{"compound": "monoclinic Ir6Ti5Zn", "space_group": "C2/m, no. 12", "system": "neutral antisite Zn on the Ir sublattice (next to 4 Ir, 6 Ti and 2 Zn), 24-atom cell", "method": "HSE03", "density of states within about 0.4 eV of the Fermi level [states/eV per atom]": 0.498}
{"compound": "Cs4Ca2Cl4IBr3", "space_group": "Amm2", "method": "r2SCAN", "remark": "doubtful", "hole mass (harmonic mean over directions) [m_e]": 1.855}
{"compound": "tetragonal Br2Cl4Cs2Sn", "space_group": "I4/mmm, no. 139", "system": "I on the Br site, 1 in 8", "method": "HSE06+SOC", "remark": "doubtful", "computed widest gap near the Fermi level [eV]": 2.743}
{"compound": "YZrGe", "space_group": "I4/mmm", "method": "PBEsol", "elastic constant C33 [GPa]": 184.8, "elastic constant C44 [GPa]": 58.53, "Poisson's ratio (Hill average)": 0.286}